Crystal; Case; Theory; Remark; Areal density of contacts from the film's O to the electrode's Mo [per nm²]; Shortest length of contacts from the film's O to the electrode's Mo [Å]; Mean length of contacts from the film's O to the electrode's Mo [Å]; Areal density of contacts from the film's Hf to the electrode's Mo [per nm²]; Shortest length of contacts from the film's Hf to the electrode's Mo [Å]; Mean length of contacts from the film's Hf to the electrode's Mo [Å]
orthorhombic (Pca2_1) Hf0.5Zr0.5O2(001) ferroelectric capacitor with Mo(110) electrodes at zero bias; 8 cation planes thick, ordered alloy, bcc Mo strained to fit the film, abrupt single-domain model, polarization counted from cubic fluorite, with 1/6 O added for each outermost cation at its top interface, polarized toward the top interface, at the interface that the polarization points away from; r²SCAN+rVV10; not checked against measurements; 18.9; 2.06; 2.19; 12.6; 2.94; 3.41